First-principles data

[DFT (PBEsol)] titanium molybdenum carbide (Ti₃MoC₄) (I4/mmm), (100) surface, 10.7 Å thick: computed electronic band gap = 0.0 eV
[HSE06 hybrid DFT] intermetallic Nb₂W₄PtAl (Pm): computed electronic band gap = 0.0 eV
[MS-PBEl] yttrium scandium selenide (YScSe₂) (P3̄m1), (112̄0) surface, 9.5 Å thick: computed electronic band gap = 0.0 eV
[HISS] Ru2CoAl3 (P4/nmm): computed electronic band gap = 0.0 eV
[BEEF-vdW] lanthanum copper phosphide (La₂Cu₆P₃) (P6̄2m), (101̄0) surface, 6.2 Å thick: computed electronic band gap = 0.0 eV
[HSE06 hybrid DFT] intermetallic Au₃Ag₂CuIn₂ (Cm), (010) surface, 6.0 Å thick: computed electronic band gap = 0.0 eV
[r2SCAN meta-GGA] Al6 Cu3 Li1 Ni2 Zr6 (P6̄): computed electronic band gap = 0.0 eV
[HSE12s] indium manganese hafnium sulfide (In₂MnHf₂S₆) (C2/m): computed electronic band gap = 1.3 eV